Calculated properties

HSE06 run on V_Si near the nitrided SiO2/4H-SiC interface on the polar faces, 3.2 Å into the 4H-SiC from interface 1, the Si face, (0001), of 4H-SiC against nitrided SiO2, at a site bonded to 4 C (remark: one site in one model; this method missed its lab check) finished: C-13 A_iso for the atom with the most unpaired spin in the -1 charge state = 21.3 MHz
HSE06 run on C_O-H complex near the a-HfO2/a-InGaZnO4 interface, in the amorphous InGaZnO4, 1.0 Å away from interface 2 (remark: one site in one model; this method missed its lab check) finished: C-13 A_iso for the atom with the most unpaired spin in the +2 charge state = 60.6 MHz